amorphous InGaZnO₄ quenched at 270 K/ps, O atom (bonded to 2 In and 2 Zn; 2.64 Å from the defect) at interstitial H (charge +1; as a hydroxyl; nearest metals Ga at 2.4 Å, Zn at 2.5 Å, Zn at 2.6 Å, In at 2.9 Å and Zn at 2.9 Å)
functional: LAK on r2SCAN geometries
remark: such values missed their lab check; a learned potential made the glass; includes a lasting rearrangement of the glass
nuclear quadrupole coupling constant C_Q of ¹⁷O: 1.95 MHz